Simulation summary

r²SCAN on HSE06 geometries run on AlN (aluminum nitride), sulfur–oxygen defect pair (S_N–O_N), charge +1, spin 1/2, about C1 symmetry (remark: this charge is never the stable one) finished: spin population summed over all Al atoms = 0.61 electrons, spin population summed over all N atoms = 0.29 electrons, spin population summed over all O atoms = 0.09 electrons, spin population summed over all S atoms = 0.00 electrons
r²SCAN on HSE06 geometries run on HfZrO4 (HZO) (Pc), titanium–aluminum defect pair (Ti_Hf–Al_Hf), polar orthorhombic phase, Hf and Zr in alternate (001) planes, charge -2, spin 1/2, about C1 symmetry finished: spin population summed over all Al atoms = 0.00 electrons, spin population summed over all Hf atoms = 0.01 electrons, spin population summed over all O atoms = 0.08 electrons, spin population summed over all Ti atoms = 0.87 electrons, spin population summed over all Zr atoms = 0.04 electrons
r²SCAN on HSE06 geometries run on alpha-aluminum oxide (R-3c), lanthanum–gallium defect pair (La_Al–Ga_Al), charge +1, spin 1/2, about C1 symmetry finished: spin population summed over all Al atoms = -0.01 electrons, spin population summed over all Ga atoms = -0.01 electrons, spin population summed over all La atoms = 0.03 electrons, spin population summed over all O atoms = 0.99 electrons